Computed values

PbCs2ClI2Br3 in Fmm2, orthorhombic by HSE06 hybrid DFT (remark: doubtful: the cell and its end members may not have kept one structure) → enthalpy of mixing ΔH_mix from the I4mm end members Cs2PbClBr5 and Cs2PbClI5 2.261 meV/atom
Cs2PbClI3Br2 in Fmm2 by DFT-LDA (remark: doubtful: the cell and its end members may not have kept one structure) → enthalpy of mixing ΔH_mix from the I4mm end members Cs2PbClBr5 and Cs2PbClI5 3.662 meV/atom